BaAcAlTe4 in P21/m | r²SCAN+rVV10 | electrons per atom (filled shells, Ba 5p) 6.0 | band centre from the valence band top (filled shells, Ba 5p) -13.69 eV | electrons per atom (filled shells, Al 3p) 1.9 | electrons per atom (filled shells, Ac 6d) 1.8 | electrons per atom (filled shells, Ac 5f) 0.4 | band centre from the valence band top (filled shells, Ac 5f) -3.10 eV